AgCuS [Cmcm], neutral Cu vacancy, 24-atom cell, from the pure elements / DFT-LDA (remark: doubtful: it includes the strain energy of another functional's geometry) / defect formation energy 0.51 eV
TaS2, isolated sheet / GGA-PBE / work function 5.11 eV
Sn4As3 [No. 166], neutral native Sn interstitial, 28 atoms/cell / GGA-PBE / density of states within about 0.4 eV of the Fermi level 0.344 states/eV per atom
alpha-quartz SiO2 [No. 152], (0001) facet, 5.5 Å thick / GGA-PBE / surface energy 2.16 J/m² [lab value: SiO2 (quartz, P3121): mean surface energy = 0.78 J/m² (powder)]
Ti2MnOs [No. 225] / RPBE / density of states within about 0.4 eV of the Fermi level 0.677 states/eV per atom
Sn4Te3S [Pm-3m] / PET-OMat-S (machine-learned potential) / energy of formation -0.27 eV per atom
CdH2 [No. 225], (111) facet, 14.6 Å thick / HSE (remark: doubtful: the cells may differ in a second way, such as a distortion that only some of them made, so their differences needn't come from the stated change) / work function 4.02 eV
SnGe3 [No. 186], neutral Ge antisite on the Sn site, 32-atom supercell, Sn-rich conditions / SevenNet-0 (machine-learned potential) / defect formation energy -0.12 eV